DFT results

Within GGA-PBEsol, monoclinic ordered Zn$_2$Sn$_{0.5}$Si$_{0.5}$O$_4$ (C2/m, #12) is found to have a formation enthalpy of -1.79 eV atom⁻¹.
Measurements on Al2Cu (θ, I4/mcm) find a formation enthalpy of -40.2 kJ/mol. Within MACE-MPA-0 (machine-learned potential), fluorite-type Al$_2$Cu (Fm-3m, #225) (I4/mmm before relaxation) is found to have a formation enthalpy of -0.18 eV atom⁻¹.
Fe2CoNi (R3m) was studied in r²SCAN (remark: doubtful: it includes the strain energy of another functional's geometry), where its formation enthalpy equals 0.04 eV atom⁻¹.
trigonal Bi$_5$AsSe$_3$Te$_3$ (P3m1, #156) was studied in PBE+D3(BJ), where its formation enthalpy equals -0.19 eV atom⁻¹.
Within MACE-MPA-0 (machine-learned potential), monoclinic ordered SnS$_{0.25}$Se$_{0.25}$Te$_{0.5}$ (P2/m, #10) is found to have a formation enthalpy of -0.36 eV atom⁻¹.
rhombohedral RuCu$_4$ (R-3m, #166) was studied in r²SCAN, where its formation enthalpy equals 0.13 eV atom⁻¹.
Within GGA-PBE, orthorhombic LiMnPO$_4$ (Pnma, #62) is found to have a formation enthalpy of -2.13 eV atom⁻¹.
Experiment gives BaSO4 (Pnma) a formation enthalpy of -1465 kJ/mol (298.15 K). orthorhombic BaSO$_4$ (Cmcm, #63) was studied in GGA-PBEsol, where its formation enthalpy equals -2.36 eV atom⁻¹.
monoclinic ordered W$_{0.5}$Mo$_{0.5}$Si$_2$ (P2, #3) was studied in RPBE (remark: doubtful: it includes the strain energy of another functional's geometry), where its formation enthalpy equals -0.33 eV atom⁻¹.
cubic IrCoCuAl (F-43m, #216) was studied in LDA (remark: doubtful: it includes the strain energy of another functional's geometry), where its formation enthalpy equals -0.30 eV atom⁻¹.
trigonal WSeTe (P-3m1, #164) was studied in rVV10, where its formation enthalpy equals -0.19 eV atom⁻¹.
TaMo3S7Te (Cm) was studied in PBE+D3(BJ), where its formation enthalpy equals -0.94 eV atom⁻¹.
Within PET-OMAD-S (machine-learned potential), orthorhombic CdIn (Cmmm, #65) is found to have a formation enthalpy of 0.02 eV atom⁻¹.
Within r²SCAN, hexagonal ordered Pd$_2$Ge$_{0.75}$Si$_{0.25}$ (P-6m2, #187) is found to have a formation enthalpy of -0.40 eV atom⁻¹.
Within GGA-PBE, orthorhombic ScCoGe (Pnma, #62) is found to have a formation enthalpy of -0.72 eV atom⁻¹.
Within GGA-PBEsol, monoclinic La$_3$Sc$_2$N$_5$ (C2/m, #12) is found to have a formation enthalpy of -1.52 eV atom⁻¹.
tetragonal Ce$_2$RuInO$_6$ (P4/mmm, #123) was studied in SevenNet-0 (machine-learned potential), where its formation enthalpy equals -1.97 eV atom⁻¹.
Within GGA-PBEsol, hexagonal MoReTe$_4$ (P-6m2, #187) (remark: doubtful: it includes the strain energy of another functional's geometry) is found to have a formation enthalpy of 0.05 eV atom⁻¹.
Within r²SCAN, trigonal VSi$_5$C$_6$ (P3m1, #156) (remark: doubtful: it includes the strain energy of another functional's geometry) is found to have a formation enthalpy of -0.22 eV atom⁻¹.
monoclinic ordered HfGe$_{0.5}$Si$_{0.5}$O$_4$ (C2/m, #12) was studied in LDA, where its formation enthalpy equals -3.17 eV atom⁻¹.
monoclinic Ta$_2$NbCN$_2$ (Cm, #8) (ordered Cm structure with 56% unlike-atom pairs) was studied in PET-OMat-S (machine-learned potential), where its formation enthalpy equals -0.86 eV atom⁻¹.
Within PET-OMat-S (machine-learned potential), orthorhombic TaNbWC$_3$ (Imm2, #44) is found to have a formation enthalpy of -0.31 eV atom⁻¹.
Measurements on BaTiO3 (α) find a formation enthalpy of -1651.8 kJ/mol (298 K). cubic BaTiO$_3$ (Pm-3m, #221) (relaxed from Pmmm) was studied in r²SCAN (remark: doubtful: it includes the strain energy of another functional's geometry), where its formation enthalpy equals -3.36 eV atom⁻¹.
rhombohedral H$_2$TaSbS$_6$ (R3, #146) was studied in SevenNet-l3i5 (machine-learned potential) (remark: doubtful: it includes the strain energy of another functional's geometry), where its formation enthalpy equals -0.11 eV atom⁻¹.